Computed values

crystal  symmetry  case  functional  remark  result
H_i defect in amorphous In-Ga oxide, cation ratio In:Ga = 3:1  -  average of all samples  HSE06  a learned potential made the glass; the activation energy is too high, to judge by measurements  E<sub>m</sub> (long-range, from the deepest site), q = +1 1.30 eV
decomposition of chemisorbed or physisorbed Ti(NH<sub>3</sub>)Cl to surface-bound Ti(NH<sub>3</sub>) and Cl on N/Ti-terminated TiN(100)  -  -  harmonic transition-state theory on optB88-vdW//rev-vdW-DF2  the same calculation in rev-vdW-DF2 missed its lab check on barriers  200 °C forward rate constant, log10(k/s⁻¹) 1.3; 300 °C forward rate constant, log10(k/s⁻¹) 3.5; 400 °C forward rate constant, log10(k/s⁻¹) 5.1
pair of neutral Tc and Ba atoms in vacuum  -  lowest electronic state found, classical scattering, repulsive part of the potential, vs. center-of-mass energy  scalar-relativistic CCSD(T)  not checked against measurements; less sure, as one determinant describes the pair poorly  MTCS at 100 eV 5.36 Å²; MTCS at 300 eV 3.53 Å²; MTCS at 1000 eV 1.98 Å²; MTCS at 3000 eV 1.07 Å²
diamond cubic silicon  #227  complex formed by a substitutional Al dopant and Fe in an interstitial position, charge 0, spin 3/2, about Cs symmetry, nucleus: Si with 4 Si at 2.36 to 2.42 Å and 1 Fe at 2.72 Å, 2.72 Å from the atom with the most spin, mean of 2 alike  r²SCAN on HSE06 geometries  -  net unpaired spin inside the atomic Voronoi polyhedron 0.014 electrons